Calculated properties

Compound  Space group  Case  Functional  Remark  Result
Au2Ba8P2TeSeS2  Pm, No. 6  -  r2SCAN  -  mean electron effective mass 1.00 electron masses
Pb2FeLiO6  -  (010)-oriented film, film thickness ~8 Å, plane indexed on the ordered lattice  BEEF-vdW  not the ground state  work function 5.3 eV